Calculated properties

r2SCAN+rVV10 run on SiHMe3 adsorbed on Ge(100)-(2×1), with one OH and one H on each dimer, and every OH on the same side of the row, non-dissociative adsorption, θ = 0.78 nm⁻² (remark: at best metastable, as a reacted form is lower in r2SCAN+rVV10) finished: shortest intermolecular-type (nonbonded) H···H distance, adsorbed species to surface = 1.82 angstrom, maximum adsorption-induced Si–H bond length change = 0.013 angstrom